Calculated properties

LaMnN2 (Pmmn, #59), species: B by r2SCAN => reaction energy with solid B, positive when exothermic 1.78 eV per B atom, first-stage gravimetric B uptake capacity 3.2 %